{"compound": "rutile tin dioxide", "system": "Ga–Ga defect pair (Ga_Sn–Ga_Sn), charge -1, spin 1/2, about Cs symmetry, nucleus: Sn with 6 O at 2.05 to 2.09 Å, 3.76 Å from the atom with the most spin", "method": "PBEsol on HSE06 geometries", "remark": "the isotropic part lacks core polarization", "isotropic ¹¹⁹Sn hyperfine coupling constant A_iso [MHz]": 26.6, "anisotropic part (A∥ − a)/2 of the ¹¹⁹Sn hyperfine interaction [MHz]": -0.31}